Computed values

When SrCu7O12 (Im-3, #204) is calculated with r2SCAN meta-GGA, the near-Fermi-level density of states (DOS, window half-width ≈ 0.4 eV) is 0.425 states/eV per atom.

When a (010) slab of Sc4CP2 (Pbam, #55) (d_slab = 10.3 Å) is calculated with vdW-DF3-opt2, the near-Fermi-level density of states (DOS, window half-width ≈ 0.2 eV) is 0.928 states/eV per atom.

We ran HSE06 hybrid DFT on As substituting for Te (next to 4 Hg) in Hg3ZnSe2Te2 (Pm) (1 in 8) (remark: doubtful: it includes the strain energy of another functional's geometry) and found that its substitutional energy is 1.03 eV.

When Hf3Ir3Co3AlIn2 (Imm2, #44) is calculated with vdW-DF2, the calculated E_gap is 0.00 eV.

We ran DFT-LDA on a (001) slab of Ca2CdO3 (Immm, #71) (d_slab = 10.0 Å) and found that its ionization energy is 3.33 eV.

We ran MVS on CaCo2Si2 (I4/mmm, #139) and found that its near-Fermi-level density of states (DOS, window half-width ≈ 0.2 eV) is 0.428 states/eV per atom.

We ran r²SCAN+rVV10 on a Si_Ti center in ilmenite-type NiTiO3 (1 out of 8) (remark: not the ground state) and found that its total spin moment ms of the cell is 16 μ_B and its largest atomic spin magnetic moment is 1.655 μ_B.

We ran r2SCAN meta-GGA on a Pd_Ge^0 center (site 2 of 3) in Y2Pd3RhGe4 (P-4m2, #115) (40-site supercell) and found that its near-Fermi-level density of states (DOS, window half-width ≈ 0.4 eV) is 0.478 states/eV per atom.